rearranged form of fluorinated monoclinic ZrO2(-111), with F, after adsorbing 1.5 HF per nm², removal of one surface atom as H2O(g), 1.33 nm² cell by r2SCAN+rVV10 (remark: not checked against measurements; an upper bound) -> ΔE$_{removal}$ at the most favorable site found, with any ligands drawn from the surface 2.12 eV
Mo(110)/7 ML Ru(0001)/Mo(110) (bcc/hcp/bcc) stack, films in order from the bottom, supercell of 14/15/14 surface cells, strained ≤ 1.8% to match, close-packed rows of each film at 11° then 11° to those of the film below by LAK + Landauer transport (remark: the same calculation in r2SCAN missed its lab check on sharp joins of pure metals; an idealized interface) -> area-specific resistance 1.54 fΩ m², mean electron reflection probability 63.5 %, Landauer conductance per unit area 0.4125 ×10¹⁵ S/m²
second intermediate in the aqueous cleavage of the Si-C bond of SiF3-CH(SiH3)2 (a cluster model of SiC or SiCO) by OH⁻, 3 further explicit waters, etchant at 1 mol/L, associative path; at this point: with the bond broken and a new group on the center by B3LYP-D4/C-PCM -> d(Si–C) for the bond to the leaving group 3.987 Å, new Si–O bond length 1.571 Å, entering group–reaction centre–leaving group bond angle 79 degrees
adsorbed TaI$_5$ on Al-terminated Al$_3$Ta(110) by rev-vdW-DF2 (remark: this method missed its lab check on binding energies; some starts fell apart, so it may be short-lived) -> harmonic ΔG$_{ads}$ at 200 °C, 10 Pa -1.27 eV, harmonic ΔG$_{ads}$ at 300 °C, 10 Pa -0.99 eV, harmonic ΔG$_{ads}$ at 400 °C, 10 Pa -0.71 eV
(111)-stacked superlattice of perovskite-structured SrTiO$_3$ and LaAlO$_3$, 2/2 cation-layer stacking, stress-free by HSE06 on r2SCAN+rVV10 geometries (remark: not checked against measurements) -> ΔE$_f$ w.r.t. 0.5 SrTiO$_3$ + 0.5 LaAlO$_3$ (both perovskite) 40.4 meV per formula unit
Ru(0001) surface with a 1/4 ML p(2×2) oxygen adlayer in hcp hollow sites, N atom (in C6H18N3Sn; bonded to 2 C and Sn; N-C 1.41 to 1.45 Å, N-Sn 2.12 Å) of reacted Sn(NMe2)4 (split into C6H18N3Sn (on Ru) and C2H6N (on Ru)), surface concentration Γ = 0.99 nm⁻² by r2SCAN ΔSCF on r2SCAN+rVV10 geometries (remark: its lab check passed, but had no case like this; other products may be lower) -> N 1s BE (vs. E$_F$, one-point calibration to experiment) 397.55 eV
N-vacancy defect near the interface between Si$_3$N$_4$ and Si(111), distance to interface 2 = 1.2 Å, in a-Si$_3$N$_4$, Si coordination number 3 by r2SCAN (remark: one site in one model; the same calculation in HSE06 missed its lab check) -> U_eff (q = 0) 0.64 eV
amorphous InGaZnO4, O atom (neighbours Zn at 1.97 Å (which has 2 O), Zn at 2.01 Å (4 O), In at 2.20 Å (6 O), In at 2.23 Å (6 O); 2.42 Å from the defect) at an O vacancy holding one H (charge -1; as H on metal; the missing O was bonded to 1 Ga and 2 Zn; nearest metals Ga at 1.7 Å, Zn at 1.9 Å, Zn at 2.1 Å, Ga at 3.2 Å and Ga at 3.6 Å) by HSE06 on r2SCAN geometries (remark: such values missed their lab check; a learned potential made the glass; it may ionize in a larger cell; metals trap two of the electrons, and in HSE06 such forms are almost never as stable as charge +1) -> ¹⁷O quadrupole coupling constant (C_Q) 2.94 MHz, η$_Q$ 0.37
self-trapped holes (a peroxide at charge +2) in amorphous Ga-Zn oxide (Ga:Zn = 1:1), on atoms within a few Å of an O site at the top of the valence band, originally bonded to Zn at 1.86 Å, Ga at 1.97 Å, Zn at 2.01 Å, Zn at 2.01 Å by HISS (remark: a learned potential made the glass; not checked against measurements, and a related check on crystals missed; a single hole may be bound too weakly; one site in one model) -> U_eff -0.90 eV
aqueous-phase, H$_2$PO$_4$⁻-mediated Si–N hydrolysis of the SiN_x cluster model Si(OH)$_3$-NHSiH$_3$, 1 M etchant, 3 more waters treated explicitly, associative channel by ωB97M-V/SMD//B3LYP-D4 (remark: this method missed its lab check) -> ΔG$_{RC}$ relative to isolated reactants (T = 25 °C) 7.8 kJ mol⁻¹, first transition-state free energy referenced to the reactants at infinite separation (silicon–oxygen bond formation, 25 °C) 55.3 kJ mol⁻¹, Gibbs free energy at 25 °C of adduct intermediate Int1 referenced to the infinitely separated reactants 40.6 kJ mol⁻¹, ΔG(separated reactants → adduct Int2) at 25 °C 19.2 kJ mol⁻¹, TS3 free energy vs. free reactants (Si-N bond rupture, 25 °C) 32.6 kJ mol⁻¹, free energy of the product complex with respect to the isolated reactants at 25 °C -22.3 kJ mol⁻¹
Co(PF$_3$)$_4$* fragmentation step giving Co(PF$_3$)$_3$* + PF$_3$* on a CoAl(110) slab with an Al/Co mixed termination by r2SCAN+rVV10//rev-vdW-DF2 (remark: this method puts whole depositions too far uphill; the slab's lower magnetic state isn't used) -> reaction energy with each species adsorbed separately -1.43 eV
single gas-phase pair of neutral Zn and Au atoms, lowest-energy electronic solution found, vs. two non-interacting atoms by scalar-relativistic PBE0 (remark: not checked against measurements) -> E$_{int}$ at R = 0.8 Å 484.7 eV, E$_{int}$ at R = 0.9 Å 297.0 eV, E$_{int}$ at R = 1 Å 186.8 eV, E$_{int}$ at R = 1.1 Å 119.3 eV, E$_{int}$ at R = 1.2 Å 75.98 eV, E$_{int}$ at R = 1.3 Å 48.06 eV